Simulation summary

With r²SCAN+rVV10, we obtain for Tm4GaS3 (I4/mmm, no. 139) (remark: 89% if the elements aren't told apart) a largest {hkl} Wulff area fraction of 60 %. With r2SCAN meta-GGA, we obtain for ordered Ba0.2Sr0.4Ca0.4F2 (R-3m, no. 166) a bulk modulus of 74 GPa. Calculations on Cu8Cd3Sn4MoTe8Se8 (Cm, no. 8) with r²SCAN+rVV10 yield a mass per unit volume of 5.96 g cm⁻³, a formation energy with respect to competing phases of 111 meV per atom, an atomisation energy per atom of 3.33 eV atom⁻¹ and a D(E_F) of 0.14 per eV per atom. Calculations on an Au_Ge center in β-GeS2 (P21/c, no. 14) with r²SCAN+rVV10, against HSE06's band edges yield a donor level below the CBM of 2.69 eV, a defect acceptor level above the valence band edge of 1.53 eV and a distance of the deepest charge transition level from the closer band edge of 1.53 eV. Calculations on Zr24W7ReN48 (Cm, no. 8) with r2SCAN meta-GGA yield a shear modulus of 82 GPa and a Young modulus of 214 GPa. With r2SCAN meta-GGA, we obtain for a FePtSb4(110) slab (P2/m, no. 10) an E_vac − E_F of 4.83 eV. Calculations on Sr3Ga3Ge2SbO14 (P321, no. 150) with r2SCAN meta-GGA yield a bulk modulus of 107 GPa. With RPBE, we obtain for an In2SnBi(101) slab (P4mm, no. 99) (remark: perhaps lowered by a distortion) an E_surf of 0.19 J/m^2.